[r²SCAN + spin-orbit coupling] Ag2HgSnTe2Se2 (space group C2) (remark: The undoped crystal's own electrons and holes change the coefficient by 10 μV/K or more up to 10¹⁹ per cm³ at 300 K, up to 10¹⁹ at 600 K and up to 10²⁰ at 900 K, and the second set's often at heavier doping and lower temperature too. Those values, of which some even have their sign reversed, hang on the gap, and on giving electrons and holes the same relaxation time. r2SCAN usually makes a gap too narrow. HSE06 gives these bands a gap of 0.32 eV): thermopower S (undoped, T = 300 K) = -96 uV/K, thermopower S (undoped, T = 600 K) = -83 uV/K, thermopower S (undoped, T = 900 K) = -91 uV/K